DFT results

With r2SCAN, we obtain for aluminium in Fm-3m, #225 (in shear on (001) along [110], other stresses relaxed) a distance between the Al-Al neighbours that the load stretches most (at 0% shear strain) of 2.820 Å, a distance between the Al-Al neighbours that the load stretches most (at 1.4% shear strain) of 2.835 Å, a distance between the Al-Al neighbours that the load stretches most (at 3.5% shear strain) of 2.858 Å, a distance between the Al-Al neighbours that the load stretches most (at 7% shear strain) of 2.900 Å, a distance between the Al-Al neighbours that the load stretches most (at 10.5% shear strain) of 2.947 Å and a distance between the Al-Al neighbours that the load stretches most (at 14% shear strain) of 2.998 Å.